[r2SCAN] BaAgAs(11-20) (P6₃/mmc), 6.8 Å film: CBM depth below vacuum = 3.48 eV